| formula | space group | case | experimental value | theory | result |
|---|---|---|---|---|---|
| Sn2Ir | Fm-3m | (1 1 1) surface plane, 7.3 Å slab | bulk Sn2Ir (Fm-3m): band gap = 0 eV (a metal, no gap) | DFT (PBEsol) | calculated electronic band gap 0.0 eV |
| GaLaBaO4 | I4mm | (1 0 0) surface plane, 4.0 Å slab | - | DFT (PBE) | γ_surf 0.7 J m-2 |
| Ge2SiN4 | R3m | neutral vacant N site (site 3 of 4), 28-site supercell | - | DFT (PBE) | mean radial shift ⟨Δr⟩ of the defect's first neighbours (negative if inward) -0.007 Å; max. displacement of host atoms 0.168 Å |
| CuOsZr2 | P4/mmm | neutral vacant Cu site, 32-atom supercell, referenced to the pure elements | - | PET-MAD-S 1.6 (machine-learned potential) | E_form 1.0 eV |
| Al3GaZn3Mg3O12 | Cm | - | - | MACE-MPA-0 (machine-learned potential) | bulk modulus 155 GPa |
| C15 Al2Ca | - | neutral Al on the Ca site, 24-atom supercell, Al-rich conditions | - | WC | E_form 0.6 eV |
| Sn2CGe | R3m | - | - | DFT-LDA | cell volume per atom 21 Å³/atom |
| InSe (indium(II) selenide) | Cm | - | InSe (phase not stated): density = 5.55 g/cm³ | PBE+D3(BJ) | lattice parameter a 6.995 Å; lattice parameter b 4.041 Å; lattice parameter c 8.619 Å; volumetric mass density 5.487 g/cm3; ⟨d_NN⟩ 2.662 Å; average bond length from In to its 4 closest atoms 2.695 Å |
| Mn2Zr Laves phase | - | - | - | DFT (PBEsol) | magnetic moment 0.3 μ_B/atom |
| Rb2FBr | P4/mbm | - | - | HSE06@PBE | calculated electronic band gap 4.7 eV |
| CoRh | P-6m2 | - | - | DFT (PBE) | cell volume per atom 13 Å³/atom |
| Cd3S2Se | C2 | - | - | r2SCAN+D4 | calculated widest band gap in the vicinity of the Fermi level 0.789 eV; calculated HOMO-LUMO gap 0.789 eV |